Q: What does MACE-MPA-0 (machine-learned potential) give for CuMnSb (space group I-4m2, tetragonal) ((001) biaxial strain, ε = +2%)?
A: The atomic volume is 19 Å3/atom.

Task: estimate the DFT-PBEsol result for Hf2TiVN4 (space group Cmmm, orthorhombic) ((001) biaxial strain, ε = +1%).
Answer: atomic volume 10 Å3/atom